Calculated properties

r2SCAN predicts that a neutral Ni-on-Hf antisite defect (NiHf) in tetragonal Hf₂PdNi₃Al₂ (space group P-4m2) (32-atom supercell, elemental reference states) has an E_f of 1.83 eV.
r2SCAN predicts that tetragonal FrAlGe (space group P4/nmm) has a lattice constant a of 4.342 Å, a unit cell dimension c of 10.08 Å, a ρ_calc of 5.641 g cm⁻³, an average distance from each atom to its closest neighbor of 2.958 Å and a min. internuclear distance of 2.633 Å.
SOGGA11 gives a neutral In-on-Rh antisite defect (InRh) in tetragonal MnRh₂In (space group P4/mmm) (-1% biaxial strain in the (001) plane, 32-atom supercell) a density of states within about 0.4 eV of the Fermi energy of 0.586 states/eV per atom, a spin polarization ratio near the Fermi energy of 43.47 %, a total magnetization of the cell of 33.89 μB and a largest on-site spin moment of 3.520 μB.
PET-OMAD-S (machine-learned potential) predicts that a Hf dopant on a Sc site (HfSc) in cubic Sc₂IrAl (space group Fm-3m) (1 of 16 replaced) has a substitution energy E_sub of 0.32 eV.
PBEsol gives a (001) slab of cubic MnTiF₆ (space group Fm-3m) (d_slab = 7.9 Å) a largest on-site spin moment of 4.216 μB.
r2SCAN predicts that the (010) surface of La6Ru2Zn (space group C2/m) (10.5 Å film) has a density of states within about 0.2 eV of the Fermi energy of 0.946 states/eV per atom.
r2SCAN predicts that tetragonal IrRh₂Ni₅ (space group I4/mmm) has a volume of 12.1 Å^3/atom.
r²SCAN+SOC gives Ti4Rh2Pt2Cu3AgAl4 (space group I-42m) a volume of 14.4 Å^3/atom.
r2SCAN predicts that InGa7P6As2 (space group Cm) has a heat of formation of -0.47 eV per atom.
AM05 predicts that SrCa5O6 (space group C2/m) has a calculated band gap of 3.52 eV.
LDA predicts that trigonal ordered Ta₀.₃₇₅Nb₀.₆₂₅N (space group P3m1) has a density of states within about 0.4 eV of the Fermi energy of 0.138 states/eV per atom.
PET-MAD-S 1.6 (machine-learned potential) predicts that the neutral H interstitial (Hᵢ) in tetragonal ordered Hf₀.₆Zr₀.₄C (space group I4/mmm) (50-atom supercell, elemental reference states) has an E_f of 0.61 eV.
LDA predicts that monoclinic CsK₃NiO₄ (space group Cm) (remark: doubtful: it includes the strain energy of another functional's geometry) has an excess enthalpy over a mechanical mixture of C2/m Cs₄NiO₄ and C2/m K₄NiO₄ of 11.21 meV atom⁻¹.
HLE16 predicts that Cu substituting for Si in SiC2N4 (space group Pn-3m) (1 in 4) has a total magnetization of the cell of 3.001 μB and a largest on-site spin moment of 0.452 μB.
r2SCAN gives a (010) slab of monoclinic Cs₂In₂As₂O (space group C2/m) (d_slab = 6.5 Å) a valence band maximum below the vacuum level of 3.91 eV.
Stillinger-Weber (force field) gives monoclinic ordered Hg₀.₆Zn₀.₄S (space group Cm) a volume of 22.9 Å^3/atom.
PBEsol gives a neutral As vacancy (VAs) (site 3 of 7) in monoclinic InGa₃Al₃As₇ (space group Cm) (42 atoms/cell) a calculated ε(lowest unoccupied) − ε(highest occupied) of 0.000 eV.
r2SCAN predicts that a neutral N vacancy (VN) (site 3 of 7) in monoclinic Ga₆AlN₇ (space group Cm) (28 atoms/cell) (remark: doubtful) has a total magnetization of the cell of 0.500 μB and a largest on-site spin moment of 0.044 μB.
r²SCAN+D3(BJ) predicts that an atomically thin sheet of triclinic ordered ReSe₀.₅Te₁.₅ (space group P-1) (1-layer-thick film) has a hole conductivity effective mass (directional harmonic mean) of 0.873 m_e.
r2SCAN gives tetragonal FeCoPt (space group I4mm) a density of states within about 0.2 eV of the Fermi energy of 0.672 states/eV per atom, a mean carrier speed at the Fermi energy of 4.275 10⁵ m/s, a spin polarization ratio near the Fermi energy of -58.08 % and a largest on-site spin moment of 3.051 μB.
rVV10 predicts that a Hf dopant on a Mo site (HfMo) in 2H-MoSe₂ (1 of 8 replaced) has a substitution energy E_sub of -0.53 eV.
HISS gives a (10-10) slab of rhombohedral Cs₃Rb₂CuSb₂ (space group R-3m) (d_slab = 9.0 Å) (remark: doubtful: the gap is so narrow that the bands may be crossed or inverted) a calculated band gap of 0.11 eV.
PBEsol predicts that a Sb dopant on a Ti site (SbTi) in tetragonal Ag₄TiTe₄ (space group I-42m) (1 of 4 replaced) has a substitution energy E_sub of 2.96 eV.
r2SCAN predicts that a (001) slab of cubic Cr₂Al₃ (space group P4₁32) (d_slab = 12.9 Å) (remark: doubtful) has a density of states within about 0.2 eV of the Fermi energy of 0.453 states/eV per atom, a spin polarization ratio near the Fermi energy of -1.53 % and a largest on-site spin moment of 3.385 μB.
mBEEF predicts that a (100) slab of tetragonal ZrV₂B₂ (space group I4/mmm) (d_slab = 10.2 Å) (remark: doubtful: it includes the strain energy of another functional's geometry) has an E_surf of 3.06 J/m^2.
rVV10 predicts that Nb3VTe8 (space group R-3m) (remark: not the ground state) has a lattice constant a of 7.447 Å, a unit cell dimension c of 21.18 Å, a ρ_calc of 6.615 g cm⁻³, an average distance from each atom to its closest neighbor of 2.803 Å and an average interlayer spacing of 7.058 Å.
r²SCAN+SOC predicts that the (11-20) surface of MoN2 (space group P-6m2) (5.8 Å film) has an E_surf of 3.25 J/m^2.
HSE06 predicts that a P dopant on a N site (PN) (next to 5 Sc and 1 Ti) in tetragonal Sc₂TiN₃ (space group I4/mmm) (1 of 15 replaced) has a density of states within about 0.4 eV of the Fermi energy of 0.177 states/eV per atom.
r2SCAN predicts that tetragonal NaTl₂MnCl₆ (space group I4/m) has a lattice constant a of 6.920 Å and a unit cell dimension c of 10.77 Å.
r2SCAN predicts that an atomically thin sheet of rhombohedral SnAsSe₃ (space group R3m) (1-layer-thick film) has a work function φ of 5.12 eV.
r²SCAN+rVV10 gives a (001) slab of orthorhombic Rb₂TlBr₃ (space group Immm) (d_slab = 21.5 Å) (remark: doubtful: it includes the strain energy of another functional's geometry) an E_surf of 0.27 J/m^2.
r2SCAN gives Pt substituting for Ni in NiRhF6 (space group R-3) (1 in 4) a lattice constant a of 4.888 Å, a unit cell dimension c of 13.58 Å, an average distance from the dopant site to its 6 nearest neighbors of 1.977 Å and a relative change in volume per atom of -0.394 %.